Computed values

We ran r2SCAN meta-GGA on Ir substituting for Co in ZrTaCo4 (F-43m) (1 in 16) and found that its lattice parameter a is 6.884 Å, its average distance from the dopant site to its 6 nearest neighbors is 2.501 Å and its volume change per atom is 1.751 %.

We ran HSE06 hybrid DFT on ReSi$_5$N$_8$ (#1) (middle pair) and found that its lattice parameter a is 5.777 Å, its cell length b is 7.780 Å, its lattice parameter c is 7.761 Å and its shortest Re–Re distance is 2.657 Å.

We ran r2SCAN meta-GGA on Ag2ClF2 (Fddd) and found that its lattice parameter a is 7.764 Å, its cell length b is 9.012 Å and its lattice parameter c is 9.616 Å.

When Hf$_3$Ni$_4$As$_4$ (#1) is calculated with r2SCAN meta-GGA, the lattice parameter a is 3.789 Å, the cell length b is 6.382 Å and the lattice parameter c is 7.183 Å.

We ran r²SCAN+rVV10 on HgInCl (#139) and found that its lattice parameter a is 4.323 Å and its lattice parameter c is 17.66 Å.

When P substituting for O (3-fold site) in RbH3O2 (Cc) (1 in 12) is calculated with HSE06 hybrid DFT, the lattice parameter a is 4.418 Å, the cell length b is 12.15 Å, the lattice parameter c is 6.021 Å, the average distance from the impurity site to its closest neighbour is 1.427 Å and the volume change per atom is 12.91 %.

When Sn$_{\mathrm{Cr}}$ (12-fold site) in LaCrOSe$_2$ (#12) (1 in 6) is calculated with DFT (PBEsol), the lattice parameter a is 11.81 Å, the cell length b is 3.879 Å, the lattice parameter c is 8.237 Å, the average distance from the dopant site to its 2 nearest neighbors is 2.207 Å and the volume change per atom is 2.690 %.

We ran r2SCAN meta-GGA on P$_{\mathrm{Sb}}$ in Ca$_2$Sb$_2$O$_7$ (#227) (1 in 8) and found that its lattice parameter a is 10.22 Å, its average distance from the dopant site to its 6 nearest neighbors is 1.754 Å and its volume change per atom is -3.475 %.

We ran HSE06 hybrid DFT on RbAgCdSe2 (I-4m2) and found that its lattice parameter a is 6.207 Å, its cell length b is 6.207 Å, its lattice parameter c is 14.65 Å, its calculated density is 5.456 g/cc, its mean nearest-neighbour (NN) spacing is 2.935 Å and its average distance from Cd to its 8 nearest neighbors is 2.924 Å.

We ran DFT (PBEsol) on Fe substituting for Mo in MoCo2Ni (I-4m2) (1 in 9) and found that its lattice parameter a is 3.528 Å, its lattice parameter c is 7.223 Å, its average distance from the dopant site to its 12 nearest neighbors is 2.491 Å and its volume change per atom is -0.539 %.

We ran r2SCAN meta-GGA on Cr$_3$Pd$_2$ (#139) and found that its lattice parameter a is 2.775 Å, its lattice parameter c is 16.70 Å, its calculated density is 9.526 g/cc, its mean nearest-neighbour (NN) spacing is 2.495 Å and its minimum nearest-neighbour distance is 2.405 Å.

When Al$_{\mathrm{Ga}}$ (4-fold site) in BaAu$_2$Ga$_2$ (#129) (1 in 16) is calculated with r2SCAN meta-GGA, the lattice parameter a is 4.678 Å, the lattice parameter c is 10.43 Å, the average distance from the dopant site to its 4 nearest neighbors is 2.638 Å and the volume change per atom is -0.042 %.